First-principles data

DFT (r2SCAN) gives Nb_Si at the Si core of the basal-plane 30° Shockley partial dislocation in SiC (silicon carbide) (space group P6₃mc) (4H polytype, Burgers vector 1/3⟨1-100⟩, line along ⟨11-20⟩, glide plane (0001), core structure: glide set, with its core atoms paired along the line, one defect per 12.3 Å of line) (remark: not checked against measurements) a charge transition level ε(+1/0) at the dislocation core, relative to the bulk VBM of 1.42 eV, a (+1/0) transition level above the bulk valence band maximum for the defect in bulk material of 1.78 eV and a (0/-1) transition level above the bulk valence band maximum for the defect in bulk material of 2.43 eV.

HSE06 on r2SCAN geometries gives Te substituting for Sb at the Sb core of a 90° Shockley partial in GaSb (gallium antimonide) (space group F4̄3m) (Burgers vector 1/6⟨112⟩, line along ⟨110⟩, glide plane (111), core structure: glide set, with the double-period reconstruction, one defect per 17.3 Å of line) (remark: not checked against measurements; includes the potential of a charged line, which depends on the cell; an electronic state is unsure) a charge transition level ε(-1/-3) at the dislocation core, relative to the bulk VBM of 0.51 eV.

DFT (r2SCAN) predicts that gallium impurity on silicon site at an intrinsic (vacancy-type) Frank partial dislocation in Si (silicon) (space group Fd3̄m) (Burgers vector 1/3⟨111⟩, line along ⟨110⟩, fault plane (111), core structure: 5/7 ring, with every atom fourfold, one defect per 15.4 Å of line) (remark: not checked against measurements) has a charge transition level ε(+1/0) at the dislocation core, relative to the bulk VBM of 0.25 eV and a charge transition level ε(0/-1) at the dislocation core, relative to the bulk VBM of 0.37 eV.

HSE06 on r2SCAN geometries gives As substituting for Ga at the Ga core of a 30° Shockley partial in GaP (gallium(III) phosphide) (space group F4̄3m) (Burgers vector 1/6⟨112⟩, line along ⟨110⟩, glide plane (111), core structure: glide set, with its core atoms paired along the line, one defect per 15.4 Å of line) (remark: not checked against measurements; includes the potential of a charged line, which depends on the cell) a charge transition level ε(+2/+1) at the dislocation core, relative to the bulk VBM of 1.24 eV and a charge transition level ε(+1/0) at the dislocation core, relative to the bulk VBM of 1.46 eV.